Simulation summary

Within PBE0-D3(BJ)//ωB97X-D3(BJ), gas-phase WCl₃Br fragmenting into WCl₂Br and atomic chlorine (remark: not checked against measurements) is found to have a bond dissociation energy at 0 K of 3.87 eV.